First-principles data

| crystal | case | functional | remark | result |
|---|---|---|---|---|
| α-cristobalite SiO2(101) with 4.9 single silanols per nm² | etch step (*O)3SiF + HF(g) + iPrOH(g) → (*O)2SiF2 + *OH + CH3(CH(CH3)(OH))(g) (HF breaking the Si-O back bond, with iPrOH as the proton's relay), 1.63 nm² cell | r2SCAN+rVV10 | this method missed its lab check on barriers; a better way to the gas may need less; a higher saddle may lie on the way; a lower path may exist | effective barrier (largest energy rise from an earlier to a later state along the pathway, including desorption) 1.56 eV |
| the gas-phase dissociative ionization e⁻ + AlCpMe2 → AlMe2⁺ + Cp + 2 e⁻ | - | B2GP-PLYP-D3(BJ)//ωB97X-D3(BJ) | not checked against measurements | 0 K thermochemical limit for the reaction 9.48 eV |
| Hf(OEt)4 adsorbed on W(110), with half a layer of O in threefold hollows (2×1) | coverage 0.59 per nm², intact | vdW-DF2 | not checked against measurements; counts from the monomer, though the vapour can be largely dimers | Ead (negative values indicate attraction to the surface) -1.87 eV |
| rearranged, initially bare m-HfO2(001) slab with O replaced at an areal density of 2.8 nm⁻² by 2 F per O | in-plane supercell area: 1.05 nm2 | HSE06//r2SCAN+rVV10 | - | energy of the highest occupied electronic state in the slab's upper half, with the vacuum level at zero -8.69 eV; conduction band minimum of the slab's upper half relative to vacuum -2.69 eV |
| InGaZnO4 in the R3m structure with 25% Zr occupancy of the In positions (dopant density 3.1×10²¹ cm⁻³) | gallium and zinc occupying different crystal layers, neutral dopant superlattice, r2SCAN cell parameters of the undoped host, SOC excluded | HSE06 on r2SCAN geometries | not checked against measurements; the Fermi level is uncertain | εF − εc 1.914 eV |
| gas-phase reaction ZnCl2(SMe2) → ZnCl2 + Me2S | - | a collision-limit estimate on r2SCAN-D4//PBE0-D3(BJ) | not checked against measurements | log10 of an upper bound on the high-pressure rate constant in s⁻¹ at 200 °C 7.9; log10 of an upper bound on the high-pressure rate constant in s⁻¹ at 300 °C 9.4; log10 of an upper bound on the high-pressure rate constant in s⁻¹ at 400 °C 10.5 |
| TeEt2 adsorbed on hydroxylated α-Al2O3(0001), with 15.3 bridging OH per nm² | coverage 0.73 per nm², intact | rev-vdW-DF2//r2SCAN+rVV10 | not checked against measurements | Ead (negative values indicate attraction to the surface) -0.62 eV |
| atomic H adsorbed on bare Ge(111), with adatoms and rest atoms (2×2) | coverage 0.60 per nm² | r2SCAN+rVV10 | the gap nearly closes, so it's sensitive to the cell and method | surface distortion energy 0.60 eV; interaction term of the adsorption energy, with adsorbate and surface in their deformed geometries -3.30 eV; non-local dispersion part of the adsorption energy -0.01 eV; change in vibrational zero-point energy (ZPE) due to adsorption 0.20 eV; highest-frequency harmonic mode of the adsorbate 2032 cm⁻¹ |